DFT results

formula & symmetry & system & theory & remark & result \\
\hline
GeSi3 & P-4m2 & H on Ge's site, an ordered alloy & DFT-r2SCAN & - & nearest-neighbour H–Si distance, charge state 0 1.49 Å; hydrogen displacement from the lattice site in the 0 charge state 1.06 Å; nearest-neighbour H–Si distance, charge state -1 1.47 Å; hydrogen displacement from the lattice site in the -1 charge state 1.10 Å \\
diamond cubic Si & - & interstitial H atom & DFT-r2SCAN & - & nearest-neighbour H–Si distance, charge state +1 1.56 Å \\
sinoite (Si$_{2}$ON$_{2}$) & - & H at the O position & DFT-r2SCAN & this charge state isn't settled & nearest-neighbour H–Si distance, charge state -2 1.58 Å; hydrogen displacement from the lattice site in the -2 charge state 1.50 Å \\
β-MoSi$_{2}$ & - & interstitial H atom & DD-RSH-CAM & - & nearest-neighbour H–Si distance, charge state +1 1.81 Å \\
zinc-blende GeSi & F$\bar{4}$3m & H at the Ge position & DFT-r2SCAN & - & nearest-neighbour H–Si distance, charge state +1 1.50 Å; hydrogen displacement from the lattice site in the +1 charge state 1.01 Å; nearest-neighbour H–Si distance, charge state 0 1.49 Å; hydrogen displacement from the lattice site in the 0 charge state 1.03 Å; nearest-neighbour H–Si distance, charge state -1 1.53 Å; hydrogen displacement from the lattice site in the -1 charge state 1.13 Å \\
3C-SiC & F-43m & H on C's site & DFT-HSE06 & - & nearest-neighbour H–Si distance, charge state +3 1.94 Å; hydrogen displacement from the lattice site in the +3 charge state 0.20 Å; nearest-neighbour H–Si distance, charge state +1 1.61 Å; hydrogen displacement from the lattice site in the +1 charge state 1.04 Å; nearest-neighbour H–Si distance, charge state 0 1.61 Å; hydrogen displacement from the lattice site in the 0 charge state 0.94 Å \\
α-Si$_{3}$N$_{4}$ & P31c & H at the N position, on the 2a site with 3 Si neighbours at a mean 1.73 Å & DD-RSH-CAM & - & nearest-neighbour H–Si distance, charge state -2 1.52 Å; hydrogen displacement from the lattice site in the -2 charge state 1.15 Å; nearest-neighbour H–Si distance, charge state -4 1.50 Å; hydrogen displacement from the lattice site in the -4 charge state 1.44 Å \\
quartz (SiO$_{2}$) & P3$_{2}$21 & H at the O position & DFT-HSE06 & - & nearest-neighbour H–Si distance, charge state +1 1.63 Å; hydrogen displacement from the lattice site in the +1 charge state 0.17 Å; nearest-neighbour H–Si distance, charge state 0 1.51 Å; hydrogen displacement from the lattice site in the 0 charge state 0.26 Å; nearest-neighbour H–Si distance, charge state -1 1.52 Å; hydrogen displacement from the lattice site in the -1 charge state 1.45 Å \\